When C on the O site complexed with N on the O site in orthorhombic HfO2 (hafnium oxide) (space group Pca21) (most stable configuration of each charge state) is calculated with r2SCAN meta-GGA (remark: not checked against measurements), the transition level above valence band (+1/0) is 2.68 eV, the pressure coefficient of the transition level's height above the valence band (+1/0) is -11 meV/GPa and the pressure coefficient of the transition level's depth below the conduction band (+1/0) is 22 meV/GPa.
We ran ωB97M-V/SMD//B3LYP-D4 with no outer waters on [Ba(C2HO4)(H2O)7]+ in aqueous media (tricapped trigonal prismatic, singlet, ligand bound by 2 carboxyl O, protonated at carboxyl O; ligand, in any protonation state: oxalate) and found that its intrinsic atomic orbital charge on Ba is 1.81 e, its intrinsic atomic orbital charge on the oxalate ligand is -0.94 e, its mean intrinsic atomic orbital charge per water ligand is 0.02 e and its intrinsic atomic orbital charge on the most positive H is 0.432 e.
We ran r2SCAN ΔSCF on r2SCAN+rVV10 geometries on a Co atom (in CoHS; bonded to S, and to 2 O of the surface) of the adsorbed product of the step O-Co(C5H5)* + H2S → O-Co(SH)* + CpH (earlier: CoCp2 binds at O-H and loses Cp as CpH) on silanol-terminated SiO2 (α-cristobalite, (101) face) with 4.9 single ≡Si–OH sites per nm² (adsorbed at a surface density of 0.61 × 10¹⁴ per cm²) (remark: not checked against measurements; the product may have lower forms; less sure, as electrons probably drifted into a level that the hole pulls down; about the mean of a spin-split line; functionals disagree widely; less sure for a transition metal in a compound) and found that its core-level Co 2p3/2 binding-energy shift (relative to Co bonded to 7 C in gaseous CoCp(CO)2) is 0.63 eV and its final-state (screening) part of the Co 2p3/2 shift (relative to Co bonded to 7 C in gaseous CoCp(CO)2) is 0.24 eV.
We ran PBEsol on HSE06 geometries on Cl on the C site complexed with Sc on the Si site in 4H-SiC (space group P63mc) (4H polytype, charge -1, spin 1/2, on the hexagonal site of C and the quasi-cubic site of Si, about C1 symmetry, nucleus: C with 4 Si at 1.86 to 1.90 Å, 4.37 Å from the atom with the most spin) and found that its isotropic ¹³C hyperfine coupling a is 31.3 MHz, its axial ¹³C hyperfine coupling b (A∥ = a + 2b) is 0.81 MHz and its net spin on the atom (in its Voronoi cell) is 0.013 electrons.